Computed values

Ba2GaSn2 (Amm2), 119Sn Mössbauer spectrum | r2SCAN | site-averaged isomer shift δ_IS (CaSnO3 or SnO2 reference) 2.19 mm/s
Mg4Pt5Sn6 (R3m), 119Sn Mössbauer spectrum | r2SCAN | site-averaged isomer shift δ_IS (CaSnO3 or SnO2 reference) 1.79 mm/s